Calculated properties

Within rev-vdW-DF2, the Ir(100) surface with adsorbed Ir(acac)2 (acac: acetylacetonate) (remark: this method missed its lab check) is found to have a formation energy (against Ir(s), CH4(g), H2O(g) and H2(g)) of 8.27 eV.

BCl2 adsorbed on Rh(100) was studied in optB88-vdW//rev-vdW-DF2 (remark: the same calculation in rev-vdW-DF2 missed its lab check; some starts fell apart, so it may be short-lived), where its formation energy (against HCl(g), BH3(g) and H2(g)) equals -3.43 eV.